First-principles data

InGaZnO4 (amorphous, quench rate = 3 K/ps), Zn atom (neighbours O at 1.96, 2.00, 2.06 and 2.22 Å; H at 1.74 Å; nearest metal In at 2.86 Å; 1.74 Å from the defect) at an O vacancy holding one H (charge -1; as H on metal; the missing O was bonded to 2 Ga and 1 Zn; nearest metals Zn at 1.4 Å, Ga at 1.4 Å, Ga at 2.0 Å, Zn at 3.4 Å and Zn at 3.7 Å) / HSE06 on r2SCAN geometries (remark: such values missed their lab check; a learned potential made the glass; it may ionize in a larger cell; metals trap two of the electrons, and in HSE06 such forms are almost never as stable as charge +1) / C_Q (e²qQ/h) of ⁶⁷Zn: 32.8 MHz / EFG asymmetry parameter η: 0.15